Calculated properties

We ran r²SCAN on Mg at the Rh(111)/β-Si3N4(0001) coincidence interface (solute at its lowest-energy site, one per 1.56 nm², with Si3N4 strained 2% and 2% to fit a 25:3 surface-cell match at 30° rotation) (remark: an idealized interface, with no sites tried inside the Si3N4) and found that its minimum Mg-N distance from the solute is 2.17 angstrom, its minimum Mg-Si distance from the solute is 2.76 angstrom, its minimum Mg-Rh distance from the solute is 2.77 angstrom, its Q_Bader(Mg solute) is 1.72 e, its Hirshfeld magnetic moment of the Mg solute is 0.00 Bohr magnetons and its V_Vor(Mg solute) is 14.0 Å³.